Calculated properties

* the C54 TiSi2(001) / 7 atomic planes of N-terminated rock-salt TiN(111) / hcp Ru(0001) junction, listed from the bottom up, matched at 3:7:9 surface cells, strained by up to 2.7%, each crystal's close-packed rows turned from the last one's by 18° then 19°, with a the shortest axis and c the longest: r2SCAN (remark: an idealized interface) bottom TiSi2 net charge per area (Bader partitioning) 10.6 e/nm², areal Bader charge density of the TiN -15.0 e/nm², net Bader charge of the upper Ru normalised to interface area 4.4 e/nm²
* C54 TiSi2(001) / CsCl-type IrAl(110) junction, layers listed bottom to top, 5:8 surface-cell match, strain up to 1.2%, close-packed rows of each crystal rotated 23° from those of the previous one, a < b < c setting: r2SCAN (remark: an idealized interface) bottom TiSi2 net charge per area (Bader partitioning) 3.6 e/nm², net Bader charge per unit area on the top IrAl -3.6 e/nm²